Computed values

formula, functional, result
"substitutional As on Si site 2 of plane 4, with 4 Si nearest neighbors, in sample 11 of an amorphous Ti0.50Si0.50 contact to Si", "r2SCAN (VASP, unrelaxed)", ΔE_seg (bulk reference) -0.334 eV; change in electron Schottky barrier height -0.464 eV
"sample 3 of the junction between amorphous Ti0.50(Si,Ge)0.50 and the underlying Si0.5Ge0.5 with one S atom in an interstice of the film (site 3, coordination shell of 3 Ti, 3 Ge and 1 Si)", "PET-MAD (a learned potential, unrelaxed)", ΔE_seg (bulk reference) 1.53 eV
"substitutional In on Si site 1 of plane 3, with 4 Si nearest neighbors, in sample 3 of an amorphous Mo0.33Si0.67 contact to Si", "r2SCAN (VASP, relaxed, spin orbit: False)", ΔE_seg (bulk reference) -0.23 eV; change in electron Schottky barrier height -0.058 eV; dopant-induced volume change 2.73 Å³
"substitutional Ga on Ge site 5 of plane 3, with 2 Ge and 2 Si nearest neighbors, in wide sample 7 of an amorphous Ti0.50(Si,Ge)0.50 contact to Si0.5Ge0.5", "r2SCAN (our DFT code, on VASP's structure)", ΔE_seg (bulk reference) -0.215 eV; change in electron Schottky barrier height 0.196 eV
"B for Si in plane 5 (site 1, with 4 Si as neighbours) at a contact of amorphous Ti0.50Si0.50 on Si, sample 1", "r2SCAN (VASP, relaxed, k points: 6)", ΔE_seg (bulk reference) -0.553 eV; change in electron Schottky barrier height 0.859 eV; dopant-induced volume change -11.2 Å³
"S substituting for Si in the film (site 2, 5 Ti and 1 Si neighbors) of the amorphous Ti0.50Si0.50/Si contact (wide sample 8)", HSE06+SOC, ΔE_seg (bulk reference) -3.26 eV; change in electron Schottky barrier height 0.0144 eV
"Sb for Si in plane 1 (site 2, with 1 Ti, 1 Ge and 3 Si as neighbours) at a contact of amorphous Ti0.50(Si,Ge)0.50 on Si0.5Ge0.5, sample 19", "PET-MAD (a learned potential, unrelaxed)", ΔE_seg (bulk reference) -0.411 eV
"substitutional Sn on Si site 1 of plane 4, with 4 Si nearest neighbors, in sample 4 of an amorphous Hf0.50Si0.50 contact to Si", "r2SCAN (VASP, relaxed, force limit: 0.01)", ΔE_seg (bulk reference) 0.161 eV; change in electron Schottky barrier height 0.000731 eV; dopant-induced volume change 7.38 Å³
"phosphorus replacing silicon at site 1 (surrounded by 2 Ge and 2 Si) in atomic layer 3 of sample 1 of an amorphous Ti0.50(Si,Ge)0.50 contact on Si0.5Ge0.5", "r2SCAN (VASP, relaxed)", ΔE_seg (bulk reference) -0.446 eV; change in electron Schottky barrier height -0.544 eV; dopant-induced volume change -0.224 Å³
"substitutional Sb on Si site 3 of plane 5, with 4 Si nearest neighbors, in sample 4 of an amorphous Ni0.50Si0.50 contact to Si", "r2SCAN (VASP, relaxed)", ΔE_seg (bulk reference) -0.529 eV; change in electron Schottky barrier height -1.29 eV; dopant-induced volume change 8.18 Å³
"substitutional Sb on Si site 1 of plane 2, with 4 Si nearest neighbors, in sample 1 of an amorphous Ti0.50Si0.50 contact to Si", "r2SCAN (VASP, relaxed)", ΔE_seg (bulk reference) -0.699 eV; change in electron Schottky barrier height -0.0429 eV; dopant-induced volume change 10.1 Å³
"substitutional Se on Ge site 3 (4 Ti, 2 Ge and 1 Si neighbors) in the amorphous Ti0.50(Si,Ge)0.50 contact film on Si0.5Ge0.5 (sample 4)", "PET-MAD (a learned potential, unrelaxed)", ΔE_seg (bulk reference) -1.78 eV
"substitutional As on Si site 2 of plane 4, with 4 Si nearest neighbors, in sample 2 of an amorphous Co0.50Si0.50 contact to Si", "r2SCAN (VASP, unrelaxed)", ΔE_seg (bulk reference) -0.593 eV; change in electron Schottky barrier height -0.899 eV
"arsenic replacing silicon at site 1, surrounded by 1 Ti, 1 Ge and 3 Si, in an amorphous Ti0.50(Si,Ge)0.50 film contacting Si0.5Ge0.5 (sample 12)", "PET-MAD (a learned potential, unrelaxed)", ΔE_seg (bulk reference) -0.309 eV
"substitutional In on Si site 3 of plane 2, with 4 Si nearest neighbors, in sample 4 of an amorphous Ti0.33Si0.67 contact to Si", HSE06+SOC, ΔE_seg (bulk reference) -0.788 eV; change in electron Schottky barrier height 0.370 eV
"boron replacing silicon at site 2 (surrounded by 2 Ge and 2 Si) in atomic layer 3 of sample 3 of an amorphous Ti0.62(Si,Ge)0.38 contact on Si0.5Ge0.5", "PET-MAD (a learned potential, unrelaxed)", ΔE_seg (bulk reference) 0.166 eV
"substitutional Al on Si site 1 of plane 3, with 4 Si nearest neighbors, in sample 17 of an amorphous Ti0.50Si0.50 contact to Si", "PET-MAD (a learned potential, unrelaxed)", ΔE_seg (bulk reference) 0.114 eV
"P replacing Si in atomic plane 1 of the interface between amorphous Ti0.50Si0.50 and Si (site 5, coordinated to 1 Ti and 4 Si, wide sample 6)", "r2SCAN (VASP, relaxed, force limit: 0.01)", ΔE_seg (bulk reference) -0.443 eV; change in electron Schottky barrier height -0.0545 eV; dopant-induced volume change -3.98 Å³
"In in a film-side void at the interface of amorphous Ti0.33(Si,Ge)0.67 on Si0.5Ge0.5 (sample 1, site 1, coordinated by 4 Ge and 3 Si)", "r2SCAN (VASP, relaxed)", ΔE_seg (bulk reference) -0.659 eV; change in electron Schottky barrier height -0.0925 eV; dopant-induced volume change 5.97 Å³
substitutional Sn on Si site 3 (7 Ti and 3 Si neighbors) in the film of the amorphous Ti0.50Si0.50/Si contact (sample 14), "r2SCAN (VASP, relaxed)", ΔE_seg (bulk reference) 0.42 eV; change in electron Schottky barrier height 0.100 eV; dopant-induced volume change 6.71 Å³
"Se in a void of the film (site 2, with 1 Ti and 6 Si as neighbours) at a contact of amorphous Ti0.50Si0.50 on Si, wide sample 4", "PET-MAD (a learned potential, unrelaxed)", ΔE_seg (bulk reference) 1.12 eV
"substitutional As on Si site 4 of plane 2, with 4 Si nearest neighbors, in sample 4 of an amorphous Ni0.50Si0.50 contact to Si", "PET-MAD (a learned potential, unrelaxed)", ΔE_seg (bulk reference) -0.293 eV
"C for Si in plane 3 (site 1, with 4 Si as neighbours) at a contact of amorphous Zr0.50Si0.50 on Si, sample 3", "r2SCAN (VASP, relaxed)", ΔE_seg (bulk reference) -0.134 eV; change in electron Schottky barrier height 0.0588 eV; dopant-induced volume change -11.6 Å³
"B-on-Si substitution with 1 Ni, 2 Ge and 2 Si neighbours at the a-Ni0.50(Si,Ge)0.50-on-Si0.5Ge0.5 contact (layer 2, site 4, sample 4)", "r2SCAN (VASP, relaxed)", ΔE_seg (bulk reference) 0.105 eV; change in electron Schottky barrier height 0.214 eV; dopant-induced volume change -12.0 Å³